Computed values

* Sn3PbO (tin lead oxide) (space group Cmcm, orthorhombic): DFT-PBEsol density of electronic states g(E) within roughly 0.2 eV on either side of the Fermi level 0.435 states/eV per atom